Ta2CTeSe [P3m1]
functional: r²SCAN+rVV10
formation energy: -0.7 eV per atom

YFe2O4 [R-3m]
functional: r2SCAN
formation energy: -2.4 eV per atom

Ba0.486Ca0.514F2 [Fm-3m], random alloy
functional: r2SCAN
formation energy: -4.2 eV per atom

LaV3O9 [P21/m]
functional: r2SCAN
formation energy: -2.8 eV per atom

Ga0.923B0.077N [F-43m], random alloy
functional: r2SCAN
formation energy: -0.6 eV per atom

Hf0.741Ti0.259Se2 [P-3m1], random alloy
functional: r²SCAN+rVV10
formation energy: -1.5 eV per atom

PbVSbO6 [P312]
functional: r2SCAN
formation energy: -1.9 eV per atom

germanium phosphide [P-3m1]
functional: r²SCAN+rVV10
formation energy: 0.0 eV per atom
experiment: GeP (C2/m): formation enthalpy -21 kJ/mol (298.15 K)

CoCrB [I4/mcm], random alloy
functional: r2SCAN
formation energy: -0.2 eV per atom

Zr5Ge0.75Ga2.25 [P63/mcm], random mixed crystal
functional: r2SCAN
formation energy: -0.7 eV per atom

CuAlTe1.792S0.208 [I-42d], random alloy
functional: r²SCAN+rVV10
formation energy: -0.4 eV per atom

YMgAl1−xInx (x = 0.238) [P-62m], random mixed crystal
functional: r2SCAN
formation energy: -0.4 eV per atom

Nb0.25Sc0.75B2 [P6/mmm], random alloy
functional: r2SCAN
formation energy: -0.9 eV per atom

MgSe1−xSx (x = 0.511) [F-43m], random mixed crystal
functional: r²SCAN+rVV10
formation energy: -1.5 eV per atom

EuCuO2 [R-3m]
functional: r2SCAN
formation energy: -2.2 eV per atom

Ba2ZnGe2O7 [P-421m]
functional: r2SCAN
formation energy: -2.4 eV per atom

GdGaxSc1−xO3 (x = 0.125) [Pnma], random mixed crystal
functional: r2SCAN
formation energy: -3.7 eV per atom

Mg2Si5N8 [Cc]
functional: r2SCAN
formation energy: -1.3 eV per atom

Ca3Ge0.476Sn0.524O [Pm-3m], random mixed crystal
functional: r2SCAN
formation energy: -1.8 eV per atom

Ta5Te2 [I4/mmm]
functional: r²SCAN+rVV10
formation energy: -0.2 eV per atom

ScVO3 [Pnma]
functional: r²SCAN+U
formation energy: -3.2 eV per atom

strontium orthostannate [P42/ncm]
functional: r2SCAN
formation energy: -2.6 eV per atom

beta-tin tetraborate
functional: r2SCAN
formation energy: -2.4 eV per atom

Ti2.5Nb2.5Te4 [I4/m], random mixed crystal
functional: r2SCAN
formation energy: -0.6 eV per atom